{"formula": "tetragonal Zn4Se2STe", "sg": "I-42m", "xc": "DFT (LDA)", "directional harmonic mean hole mass ⟨1/mh*⟩⁻¹ [m0]": 0.239}